DFT results

compound & space group & case & method & remark & result \\
\hline
isolated system of one neutral cobalt atom and one neutral gold atom & - & collision: head-on, energy: CM frame, electronic state: lowest found & scalar-relativistic r2SCAN & not checked against measurements; r2SCAN's free Co atom has a configuration that isn't the lowest in CCSD(T) & turning-point distance for a collision energy of 1 eV 1.827 Å; turning-point distance for a collision energy of 3 eV 1.742 Å; turning-point distance for a collision energy of 10 eV 1.576 Å; turning-point distance for a collision energy of 30 eV 1.361 Å; turning-point distance for a collision energy of 100 eV 1.102 Å \\
gas-phase dissociation 1-C4F8⁻ → CF3CFCFCF2 + F⁻ & - & parent molecule: octafluoro-1-butene & ωB97M-V//ωB97X-D3(BJ) & not checked against measurements & ΔE$_{diss}$(0 K) 1.58 eV \\
HfO2/SiO2 on Si0.75Ge0.25(001) strained to Si & - & O atom (bonded to 4 Hf at 2.10 to 2.24 Å; 4.9 Å into the amorphous HfO2 from the SiO2/HfO2 interface nearest the channel's upper face) in a stack & hybrid DFT (HSE06) & one small model of the interface; the alloy is an ordered stand-in & ground-state intrinsic atomic orbital charge q$_{IAO}$ of O -0.78 e \\
gaseous IrO4 & - & name: iridium tetroxide & ωB97M-V//ωB97X-D3(BJ) & - & weight of O-centered 2p orbitals in the vertical-ionization hole orbital 66 %; weight of Ir-centered 5d orbitals in the vertical-ionization hole orbital 33 %; √⟨r²⟩ of the orbital emptied upon vertical ionization 1.6 Å \\
inward diffusion of H at the Si-terminated NiSi2(111) surface & - & 2.0 H atoms/nm², from its most stable site up to 2.58 Å deep to that 2.58 to 5.16 Å deep & BEEF-vdW on rescaled rev-vdW-DF2 geometries & not checked against measurements & ZPE-uncorrected overall barrier 0.74 eV \\
clean Si(001)-(2×1) with a subsurface Ga atom under the reaction site & - & reaction Si2H6(g) → Si2H5* + H* (dissociative adsorption) at the two atoms of one dimer (bare Si and bare Si), 2.36 nm² surface cell & transition-state theory on r2SCAN+rVV10 & this method missed its lab check on barriers & log10 of the reaction rate per free site in s⁻¹ from the gas at 1 Torr and 400 °C 4.3; log10 of the reaction rate per free site in s⁻¹ from the gas at 1 Torr and 600 °C 3.6; log10 of the reaction rate per free site in s⁻¹ from the gas at 1 Torr and 800 °C 3.2; log10 of the reaction rate per free site in s⁻¹ from the gas at 1 Torr and 1000 °C 2.9; log10 of the rate constant in s⁻¹ from the adsorbed state at 400 °C 11.4; log10 of the rate constant in s⁻¹ from the adsorbed state at 600 °C 11.5 \\
Si$_{0.5}$Ge$_{0.5}$(100)-(2×1) with one H per dimer atom, after substituting F for 1.6 H per nm² & - & reaction H(surface) + 1/2 F2(g) → F(surface) + 1/2 H2(g), 1.23 nm² surface cell & rev-vdW-DF2//r2SCAN+rVV10 & r2SCAN+rVV10 missed its lab check on metals; one random arrangement of the alloy & mean differential reaction energy over the range from zero to this coverage -3.71 eV \\
La5RuPb3 & P63/mcm & r2SCAN structure & r2SCAN with spin–orbit coupling & - & ρλ along the a axis at constant λ 86.8 ×10⁻¹⁶ Ω m²; resistivity–mean free path product for transport along c, constant-λ approximation 25.1 ×10⁻¹⁶ Ω m²; constant-mean-free-path ρλ (harmonic mean over the three principal axes) 47.7 ×10⁻¹⁶ Ω m² \\
Cu_2 cluster on α-cristobalite SiO$_2$(101) functionalized with F at 4.9 per nm² & - & lowest total energy among the structures sampled, no cluster-surface reaction & DFT (PBEsol) & the same calculation in r2SCAN+rVV10 missed its lab check & −E$_{form}$ per atom of the adsorbed cluster, relative to isolated adatoms (positive = stable) 1.34 eV; dissociation energy for loss of one atom as an isolated adatom 2.69 eV; energy per metal atom referenced to the bulk phase of the metal 2.65 eV; E$_b$/n relative to isolated gas-phase atoms (positive = bound) 1.43 eV \\
substitutional Al at a top-layer Si site of the Si-terminated NbSi$_2$(10$\bar{1}$2) surface & - & - & r2SCAN+rVV10 on rescaled rev-vdW-DF2 geometries & the same calculation in rev-vdW-DF2 missed its lab check on pure metals & substitution energy of Al for Si relative to bulk Al and bulk Si 0.68 eV; E$_{seg}$ (vs. equivalent site 4.1 Å deep, negative when this site is preferred) 0.34 eV \\
polar orthorhombic (Pca21) ZrO$_2$ with Fe on 18.8% of the cation sites and compensating vacancies on 4.69% of the O sites & - & at zero stress, single quasirandom Zr$_{26}$Fe$_6$O$_{61}$ supercell without domain walls, tensor axes: 1 long axis, 3 along P (P = 0 in fluorite) & r2SCAN+rVV10 & - & electronic (clamped-ion) part of the piezoelectric coefficient e33 0.59 C/m2; internal-strain contribution to the piezoelectric constant e33 -3.85 C/m2; clamped-ion component C33 of the elastic tensor 408 GPa \\
reaction 3 MoO2Br2(g) + 4 CO(g) → Mo(s) + 2 MoOBr3(g) + 4 CO2(g) & - & - & rev-vdW-DF2 & this method missed its lab check, putting depositions too far uphill & ZPE-uncorrected reaction energy (electronic energies only) -2.55 eV; reaction Gibbs energy at 200 °C with all gaseous species at partial pressures of 1 bar -1.41 eV; reaction Gibbs energy at 300 °C with all gaseous species at partial pressures of 1 bar -1.22 eV; reaction Gibbs energy at 400 °C with all gaseous species at partial pressures of 1 bar -1.05 eV \\